DFT results

We ran HSE06 on Ta₂VRh intermetallic (space group P4/mmm) and found that its formation energy per atom is -0.42 eV per atom. We ran PET-OMat-S (machine-learned potential) on CsCl-type ScCo and found that its formation energy per atom is -0.36 eV per atom. When Li₂SnO₃ (lithium tin oxide) (space group Cmmm) is calculated with RPA@r²SCAN, the formation energy per atom is -2.12 eV per atom. When BaIrGe₃ (barium iridium germanide) (space group I4mm) is calculated with vdW-DF-C09, the formation energy per atom is -0.60 eV per atom. When CaYPd4In2 (space group P-6m2) is calculated with HSE06 (remark: doubtful: it includes the strain energy of another functional's geometry), the formation energy per atom is -0.91 eV per atom. We ran r2SCAN on Hg₄Zn₃Se₂Te₅ (space group R3m) and found that its formation energy per atom is -0.36 eV per atom. We ran PET-OMAD-S (machine-learned potential) on Ti₄GaSn intermetallic (space group P6̄m2) and found that its formation energy per atom is -0.40 eV per atom. When Li2Na2HfTe4 (space group C222) is calculated with HSE06, the formation energy per atom is -0.90 eV per atom. When Sr2Au3Ga (space group Pmm2) is calculated with MS0, the formation energy per atom is -0.77 eV per atom. When Cd2Hg3STe4 (space group Cm) is calculated with r2SCAN, the formation energy per atom is -0.35 eV per atom. When Ge₅S₃Se₂ (space group R3̄m) is calculated with HSE06, the formation energy per atom is -0.13 eV per atom. We ran HSE06 on LaYBi₂ intermetallic (space group R3̄m) and found that its formation energy per atom is -1.23 eV per atom.